Al4N2PAs (P3m1), (11-20) face, t_film = 3.5 Å by r2SCAN meta-GGA → EA 2.93 eV
TaCu, slab model of the (101) surface, approx. thickness: 10 Å, orientation: {221} (parent cubic basis), substitution: Ni for outermost Cu by r2SCAN meta-GGA → vacuum work function 4.56 eV